Computed values

1. TaN (P-6m2), cleavage through a sheet of Pd on Ta sites in the (10-10) plane, WC-type structure, 2.95 Pd per nm² or 1 per 4 primitive cells of the plane, neutral cell, cut between atomic planes 1.70 Å apart, with N outermost on one side and Ta on the other, with Pd on the relaxed surface after cleaving, on the side cut with Ta outermost: r2SCAN (remark: r2SCAN probably overstates the clean faces' magnetism) Pd Bader charge -0.49 e, nearest Pd–N separation 2.122 Å, signed perpendicular distance Δz of Pd above the outermost atom of the host -1.40 Å